Q: What does DFT-r2SCAN give for Hf₆Ru₇Ga₁₆ (No. 225) (remark: has imaginary modes; without LO-TO splitting)?
A: The highest-frequency Γ mode without LO–TO splitting is 272 cm-1.